Computed values

With DFT (r2SCAN), we obtain for AuPd2Ba5 (space group I4/mcm) an average Bader volume of Ba of 33.9 Å3, an average Bader volume of Pd of 35.0 Å3 and an average Bader volume of Au of 50.0 Å3.